DFT results

c-boron nitride(110), 3.8 Å slab by HSE06@PBE => electron affinity (EA) 5.21 eV; vs experimental value: BN (cubic, F-43m): electron affinity -0.3 eV
δ′-niobium nitride [P63/mmc] by PBEsol => heat of formation -1.36 eV per atom; vs experimental value: NbN (hexagonal): formation enthalpy -55.9 kcal/mol (298 K)
monoclinic In6As2SbP3 [Cm] by PET-OMat-S (machine-learned potential) => volume 24.6 Å³ per atom
orthorhombic zirconium titanate (ZrTiO4) [Pmma], (100) face, 5.8 Å slab by LDA+U => electron affinity (EA) 4.07 eV
monoclinic Y2Al3SnSi(010) [Cm], 6.2 Å slab by r2SCAN => electron work function 3.92 eV
tetragonal Ga4AlAs5(100) [I-4], 18.0 Å slab by HSE06@PBE => computed minimum direct band gap 1.600 eV; vs experimental value: Al0.2Ga0.8As (alloy, F-43m): band gap 1.7 eV (film, host layers of quantum well solar cell)
hexagonal Ti2BSn [P63/mmc], Vac_{B}^{0} defect, vs. pure elements, 32 atoms/cell by PET-OMat-S (machine-learned potential) => defect formation energy 2.22 eV
HfRh3 [Pm-3m], (111) surface, 4.5 Å film by PBEsol => electron work function 4.62 eV